Simulation summary

Zn2CdMgSeS3 (Cm, No. 8) by PBE0 (remark: doubtful: it includes the strain energy of another functional's geometry) -> E_mix (ref. MgCdZn2Se4 and MgCdZn2S4, both Cm) 7.939 meV per atom